Computed values

According to WC, the (110) surface of NbNi2 (space group Cmcm) (7.7 Å film) has a calculated band gap of 0.00 eV. At the r2SCAN+D3(BJ) level, a sheet of Hf2TiTe6 (space group C2/m) (2 layers) shows a calculated band gap of 0.00 eV. At the HISS+SOC level, C$_{2}$HfTi (space group Pmmn) shows a calculated band gap of 0.00 eV. According to HSE06 hybrid DFT, a (1 0 0) slab of Ga$_{3}$PtSr (space group Cmcm) (6.3 Å slab) has a calculated band gap of 0.00 eV.